{"formula": "a Si dangling bond (backed by two Si and one Ge) near the interface of HfO2/SiO2 on Si0.5Ge0.5(001) strained to Si", "case": "0.6 Å into the Si0.5Ge0.5 from interface 4, the lower (001) face of Si0.5Ge0.5 against SiO2, total charge +1, reaction: Si-H + H on an anion → bare Si + H2", "xc": "r²SCAN + harmonic transition-state theory", "remark": "one path at one site in one model; only H's modes are counted; no tunnelling; the same calculation in HSE06 missed its lab check", "kH/kD for the reverse reaction at 125 °C": 1.9, "kH/kD for the reverse reaction at 400 °C": 1.9}
{"formula": "zinc blende Si0.5Ge0.5", "case": "Si-site Nb (NbSi), an ordered alloy, charge -1, spin 1, about Td symmetry, nucleus: Si with 4 Ge at 2.38 to 2.40 Å, 3.96 Å from the atom with the most spin, mean of 12 alike", "xc": "HSE06", "local spin population from Voronoi analysis [electrons]": 0.014, "l = 0 projected spin population in the atom's PAW sphere [electrons]": 0.005, "Np↑ − Np↓ in the atom's PAW sphere [electrons]": 0.004}
{"formula": "transition state for P diffusion into Al/Sc-terminated Al3Sc(111)", "case": "1.1 P atoms/nm², between its most stable site on the surface and that up to 2.15 Å deep", "xc": "rev-vdW-DF2", "remark": "the saddle leads to a state with a displaced host atom", "vertical position of P above the clean surface's outermost atoms [angstrom]": -1.43, "closest phosphorus–aluminum contact distance [angstrom]": 2.32, "closest phosphorus–scandium contact distance [angstrom]": 2.66, "Bader net atomic charge Q(P) [e]": -2.36}
{"formula": "Si(111), with one H on each top Si atom", "case": "etch step (*Si)SiI3 + I(g) → *Si• + SiI4(g) (I• breaking the last Si-Si back bond; once the site has reacted with 2 HI), 1.15 nm² cell", "xc": "r²SCAN+rVV10", "remark": "its electronic state is in doubt; other bonds change too", "Si-I separation at the saddle point (bond formed in the reaction) [angstrom]": 3.01, "Si-Si distance at the transition state, a bond that the reaction breaks [angstrom]": 2.80, "lower bound for the TS imaginary mode (magnitude) [1/cm]": 297}
{"formula": "single H trapped at an O vacancy in amorphous Ga–Zn–O with an Ga:Zn cation ratio of 2:1", "case": "mean over sites", "xc": "r²SCAN + transition-state theory", "remark": "a learned potential made the glass; not checked against measurements", "log10 of the jump rate in Hz at 100 °C, lowest-barrier H hop between metal neighbours, charge state +1": -11.3, "log10 of the jump rate in Hz at 400 °C, lowest-barrier H hop between metal neighbours, charge state +1": -0.4}
{"formula": "monoclinic HfO2", "sg": "P21/c", "case": "interstitial Ag, charge +2, spin 1/2, about Ci symmetry, nucleus: Hf with 7 O at 2.04 to 2.22 Å, 2.99 Å from the atom with the most spin, mean of 2 alike", "xc": "DD-PBE0 on HSE06 geometries", "remark": "hardly checked against measurements for such a metal; the isotropic part lacks core polarization", "isotropic hyperfine coupling constant of ¹⁷⁷Hf [MHz]": -5.78, "¹⁷⁷Hf anisotropic hyperfine parameter b (A∥ = a + 2b) [MHz]": -0.26}
{"formula": "pristine tungsten (110) substrate", "case": "Ru atom (in C8H10O2Ru; bonded to 6 C, and to 2 W of the surface) of the adsorbed product of the step Ru(dmbd)(CO)3 → Ru(dmbd)(CO)2* + CO* (dmbd = 2,3-dimethylbutadiene), coverage 0.88 per nm²", "xc": "r²SCAN+rVV10", "remark": "the product may have lower forms", "minimum bond distance r_min(Ru–C) [angstrom]": 2.08, "longest Ru–C bond [angstrom]": 2.25, "shortest Ru–W bond length to the surface [angstrom]": 2.51, "max. Ru-W bond length (adsorbate-substrate) [angstrom]": 2.72, "height relative to the topmost heavy atom of the surface before adsorption [angstrom]": 2.0}
{"formula": "amorphous In-Ga-Zn-O (In:Ga:Zn = 1:1:2)", "case": "Zn atom (bonded to 4 O; to 3 O without the defect; 3.40 Å from the defect) at an O vacancy with one H 2.4 Å away (charge -1; as H on metal; the missing O was bonded to 1 In, 1 Ga and 2 Zn; the metals nearest to the vacant site are Zn at 1.5 Å, Zn at 1.6 Å, In at 2.0 Å, Ga at 3.0 Å and Ga at 3.6 Å)", "xc": "r²SCAN", "remark": "such values missed their lab check; a learned potential made the glass; it may ionize in a larger cell; metals trap two of the electrons, and in HSE06 such forms are almost never as stable as charge +1; includes a lasting rearrangement of the glass", "C_Q(⁶⁷Zn) [MHz]": -23.5, "quadrupole asymmetry parameter η": 0.56}
{"formula": "amorphous In-Ga-Zn oxide (In:Ga:Zn = 2:1:3)", "case": "O atom (bonded to 2 In, 1 Ga and 1 Zn; to 1 In, 1 Ga and 1 Zn without the defect; 3.43 Å from the defect) at an O vacancy (charge +2; the missing O was bonded to 2 Ga and 2 Zn; nearest metals Ga at 2.1 Å, Zn at 2.2 Å, Zn at 2.4 Å, Ga at 2.4 Å and Zn at 3.2 Å)", "xc": "r²SCAN", "remark": "not checked against measurements; a learned potential made the glass; without the cell's charged background, about 0.2 eV higher per unit of positive charge; with the core hole its sign may differ", "initial-state O 1s core-level binding energy shift relative to the O average in the defect-free film [eV]": 0.20, "initial-state O 1s core-level binding energy shift relative to the same atom in the defect-free structure [eV]": 0.14}
{"formula": "luzonite-type Ga0.75Al0.25As", "case": "Ga-site Rh (RhGa), an ordered alloy", "xc": "DD-RSH-CAM", "remark": "unreliable, as a larger cell changes the relaxation energy greatly", "reorganization energy for electron capture by the q = 0 defect [eV]": 0.23, "average phonon energy for electron capture in charge state 0 [meV]": 24}
{"formula": "the product complex of the gas-phase abstraction TiCl4 + GeH3 → TiCl3 + GeH3Cl", "case": "doublet", "xc": "ωB97X-D3(BJ)", "scissile Ti–Cl bond distance [angstrom]": 2.46, "bond order (Mayer) of the Ti–Cl bond broken on going from reactants to products": 0.47, "Ge–Cl distance (bond formed in the reaction) [angstrom]": 2.23, "Mayer bond order (MBO) of the Ge–Cl bond created during the reaction": 0.76}
{"formula": "Ga at the Cu(111)/TaN(0001) coincidence interface with Ta-terminated WC-type TaN", "case": "substituting on the most compressed Cu site, one solute atom per 0.66 nm², matched at 4:3 surface cells, rotated by 30°, TaN strained by -0.6% and -0.6%", "xc": "r²SCAN", "remark": "not checked against measurements; an idealized interface, with no sites tried inside the TaN", "ΔE_seg (bulk Cu substitutional reference, negative = exothermic segregation) [eV]": -0.04}
{"formula": "hydroxylated (101) face of α-cristobalite SiO2 with 4.9 OH nm⁻² present as single silanols", "case": "band of the O-H stretch of weakly hydrogen-bonded OH bonded to Si (one mode per cell) at the reacting site before the step O-SiMe3* + SiH(NMe2)3 → O-SiH(NMe2)2* + SiMe3(NMe2) (earlier: SiMe3(NMe2) binds at O-H and loses NMe2 as HNMe2), 1.6 nm² cell", "xc": "PBEsol", "remark": "not checked against measurements; rough, from few k-points", "IR intensity per cell summed over both in-plane directions [km/mol]": 510}
{"formula": "fluorinated α-Al2O3(0001), with 10.2 F per nm²", "case": "reaction Al(CH3COO)* + F* + CH3COOH(g) → Al(CH3COO)2* + HF(g) at a top Al atom (originally bonded to 3 F and 3 O), in a rebuilt form of the surface, 1.37 nm² cell", "xc": "r²SCAN+rVV10", "remark": "not checked against measurements; the surface has many rebuilt forms, and lower ones may exist", "ΔE_uptake of the ligand [eV]": -0.54}
{"formula": "BAs (F-43m) with Cd on 6.25% of the B sites (2.3×10²¹ cm⁻³)", "case": "periodic array of neutral dopants, at the undoped r2SCAN lattice, no spin-orbit coupling", "xc": "TASK on r²SCAN geometries", "remark": "the same calculation in HSE06 missed its lab check", "calculated band gap change of the undoped host at the same hole concentration in a jellium background [eV]": 0.039, "conductivity effective mass of the undoped host with an equal hole concentration in jellium [m_0]": 0.343, "unscreened plasma energy of the pristine host with as many holes and a uniform compensating background charge [eV]": 3.03}
{"formula": "amorphous In-Ga-Zn oxide (In:Ga:Zn = 1:4:1)", "case": "Ga atom (with a share of the trapped electrons; neighbours O at 1.85, 1.91 and 2.02 Å; nearest metal In at 2.67 Å; 1.52 Å from the defect) at an O vacancy (charge 0; the missing O was bonded to 1 In, 1 Ga and 1 Zn; nearest metals Ga at 1.5 Å, In at 1.6 Å, Zn at 2.2 Å, Ga at 3.3 Å and Ga at 3.6 Å)", "xc": "r²SCAN ΔSCF", "remark": "not checked against measurements; a learned potential made the glass", "Ga 2p binding energy relative to the average for gallium in the defect-free film [eV]": 0.08}